Simulation summary

gaseous P(SH), name: (sulfanyl)phosphorus by binary-encounter-Bethe (BEB) theory on Hartree-Fock orbitals with an ωB97M-V threshold (remark: not checked against measurements; a ground state's spin is unsure) => total EI cross section (70 eV) 7.65 Å², total EI cross section (100 eV) 7.07 Å², total EI cross section (200 eV) 5.19 Å², total EI cross section (500 eV) 2.87 Å², total EI cross section (1000 eV) 1.69 Å²
RuAl (Pm-3m), free-standing 3.13 nm thick (100) film, 21 atomic layers, both faces Al-terminated by r2SCAN => relaxed interlayer distance between layers 1 and 2 from the top 1.227 Å, relaxed interlayer distance between layers 2 and 3 from the top 1.565 Å, relaxed interlayer distance between layers 3 and 4 from the top 1.475 Å
amorphous InGaZnO4 of low density (5.53 g/cm³), In atom (neighbours O at 2.03, 2.15, 2.15 and 2.31 Å; H at 1.81 Å; nearest metal Zn at 3.16 Å; 1.81 Å from the defect) at an O vacancy holding two H (charge 0; as two H on metals; the missing O was bonded to 2 In and 2 Zn; nearest metals In at 2.0 Å, Zn at 2.2 Å, In at 2.3 Å, Zn at 2.5 Å and Zn at 3.5 Å) by LAK ΔSCF on r²SCAN geometries (remark: not checked against measurements; a learned potential made the glass) => In 3d core-level shift (CLS) from the mean In binding energy in the pristine film 0.18 eV
free-standing α-Al₂O₃(112̄0) slab (corundum, R3̄c) with 6 cation layers, indexed with a = 4.8 Å, b = 4.8 Å, c = 13.0 Å, clean slab biaxially strained by -2% by one-shot HSE06 on r²SCAN+rVV10 orbitals and geometries (remark: not checked against measurements; the k-mesh can miss a band edge) => bulk-referenced electron affinity (average of the two surfaces) 1.08 eV
amorphous In₂O₃, In atom (neighbours O at 2.12, 2.13, 2.14, 2.15 and 2.25 Å; nearest metal In at 3.23 Å; 2.0 Å from the defect) at an O vacancy (charge +2; the missing O was bonded to 4 In; nearest metals In at 2.0 Å, In at 2.4 Å, In at 2.5 Å, In at 2.7 Å and In at 3.2 Å) by r²SCAN ΔSCF (remark: not checked against measurements; a learned potential made the glass; includes a lasting rearrangement of the glass; without the cell's charged background, about 0.2 eV higher per unit of positive charge) => In 3d core-level shift (CLS) from the mean In binding energy in the pristine film 0.53 eV
aqueous SiF₃-SnH₃ + HF₂⁻ reaction (Si–Sn cleavage, SiGeSn cluster model), associative attack at 1 molar etchant, with 3 more water molecules included explicitly by r²SCAN-D4/SMD//B3LYP-D4 (remark: this method missed its lab check; no saddle was found, so a constrained structure stands in for it) => first transition-state free energy referenced to the reactants at infinite separation (silicon–fluorine bond formation, 25 °C) 23.2 kJ mol⁻¹
bare Cu(111), (cyclopentadienyl)tris(dimethylamido)hafnium adsorbed on a full inhibitor layer of trichloro(propyl)silane (bound by Si(nPr)Cl3 → SiC3H7Cl2* + Cl*; 2.0 per nm²), 1.48 nm² cell by r²SCAN+rVV10 => shortest distance from the molecule's H to an inhibitor's Cl 2.86 Å, z(Hf, precursor) − z(top heavy atom, undisturbed layer) 2.4 Å, Bader net charge of the adsorbate 0.05 e
monoclinic HfO₂, Hᵢ-C_{O} complex, charge 0, spin 1/2, on the O site with 3 Hf at a mean 2.08 Å, about C1 symmetry, nucleus: H with 1 C at 1.10 Å and 1 Hf at 2.24 Å, part of the defect, 1.1 Å from the atom with the most spin by DD-PBE0 on HSE06 geometries (remark: this charge is never the stable one) => A_iso(¹H) -34.9 MHz, ¹H dipolar hyperfine coupling T (A∥ = a_iso + 2T) -16.0 MHz, atomic spin population (Voronoi partitioning) 0.064 electrons